Computed values

a mean-field microkinetic model on optB88-vdW//rev-vdW-DF2 (worse than guessing on published processes) predicts that the CpRh(η4-C4H6)/NH3 thermal ALD process for Rh on Rh(111) (doses: 10 Pa for 2 s then 100 Pa for 10 s, with 5 s purges) (remark: this model missed its lab check; the precursor already loosens a ligand as it lands; the model has no sink for the precursor's carbon, so any that stays limits growth; self-limited growth, with solid C favoured) has a net Rh growth per cycle (400 °C) of 1.5 atoms/nm².

a mean-field microkinetic model on rev-vdW-DF2 (worse than guessing on published processes) predicts that thermal ALD of RhSi on Si-terminated MnP-type RhSi(011) (axes b < a < c) from Rh(acac)3, then SiH4 (doses: 10 Pa for 2 s then 100 Pa for 10 s, with 5 s purges, acac: acetylacetonate) (remark: this model missed its lab check; growth from the precursor alone may be false; the model has no sink for the precursor's carbon, so any that stays limits growth; no growth of RhSi, with solid C favoured; that may be false, as this functional puts deposition too far uphill; not yet steady) has a net Rh growth per cycle (200 °C) of 0.00 atoms/nm² and a net Si growth per cycle (200 °C) of 0.00 atoms/nm².